Simulation summary

LDA gives trigonal GaBNP (space group P3m1) (on the lattice of AlBNP) a D(E) averaged from about 0.2 eV below to about 0.2 eV above EF of 0.152 states/eV per atom and an average vF of 12.41 10⁵ m/s.